A Si-on-Sb substitution in double perovskite Ba₂DySbO₆ (at the defect's most favorable μ limit) was studied in r2SCAN with HSE06 band edges (remark: further charges may be stable), where its defect formation enthalpy with the Fermi energy at midgap equals 1.64 eV. Within r2SCAN meta-GGA, the (001) surface plane of ZrNiP₂ [#129] (terminated by half a layer of P, with Zr beneath) is found to have a workfunction of 5.1 eV. The (201) surface of SrBi2O4 [C2/m] (ending in Bi over O, from the bulk band edges) was studied in HSE06 hybrid DFT, where its E_vac − E_CBM equals 1.4 eV. Within r2SCAN with HSE06 band edges, Rh vacancy in NaRhZrO4 [Imma] (remark: further charges may be stable) is found to have an ε(2-/3-) − Ev of 1.25 eV and an Ec − ε(2-/3-) of 1.83 eV. The complex formed by a substitutional Sb atom and a substitutional As atom in diamond cubic Si was studied in r2SCAN meta-GGA, where its ε(2+/1+) − Ev equals 0.47 eV and its ε(1+/0) − Ev equals 0.67 eV. Within HSE06 hybrid DFT, ScInS₃ [#11] is found to have a calculated 1L band gap of 2.89 eV. Within r2SCAN+rVV10 with HSE06 band edges, interstitial Sn in SnO [#31] (at the defect's most favorable μ limit) (remark: further charges may be stable) is found to have a defect formation enthalpy with the Fermi energy at midgap of 2.21 eV. Within r2SCAN meta-GGA, Be/P site exchange in BeP₂ [#15] (charge: 0) is found to have an antisite pair formation energy (nearby sites) of 3.00 eV. The (001) surface plane of MgFeIr₄Ga₂ [#123] (terminated by half a layer of MgGa, with 2 Ir beneath) was studied in r2SCAN meta-GGA, where its outward relaxation of surface Mg atoms relative to the slab center equals -0.03 Å and its outward relaxation of surface Ga atoms relative to the slab center equals -0.31 Å. A Ca vacancy in CaCrO₄ [#141] was studied in r2SCAN with HSE06 band edges, where its ε(1-/2-) − Ev equals 1.96 eV and its Ec − ε(1-/2-) equals 1.73 eV. Within HSE06 hybrid DFT, a random solid solution of Sc₀.₅Y₀.₅VO₄ [#88] is found to have a calculated electronic band gap of 4.2 eV. Within r2SCAN+U+rVV10, Co/Te site exchange in CoMoTeO₆ [#18] (charge: 0) is found to have an antisite pair formation energy (nearby sites) of 2.14 eV.